DFT results

| Crystal | Case | Theory | Remark | Activation energy of the reaction from the adsorbed state, from the local Arrhenius slope at 250 °C [eV] | Base-10 logarithm of the unimolecular rate constant from the adsorbed state in s⁻¹ at 250 °C | lg(k_rev/s⁻¹), T = 250 °C | log10 γ (γ = reaction probability per collision) at 250 °C |
|---|---|---|---|---|---|---|---|
| OH-terminated amorphous SiO2 (4.1 OH nm⁻²) | reaction O-H* + Mo(NMe2)4 → O-Mo(NMe2)3* + HNMe2 (Mo(NMe2)4 = tetrakis(dimethylamido)molybdenum) at a full inhibitor layer of bis(dimethylamino)dimethylsilane (bound by SiMe2(NMe2)2 + H* → SiC4H12N* + C2H7N; 2.1 per nm²), less one molecule per cell,, 10 Pa gas pressure, 1.45 nm² cell | transition-state theory on rev-vdW-DF2//r2SCAN+rVV10 | not checked against measurements; one patch of a glass that a learned potential made; the reference layer relaxed to a lower form; the slab has a lower form; with estimated vibrations | 0.50 | 6.3 | 8.7 | -7.1 |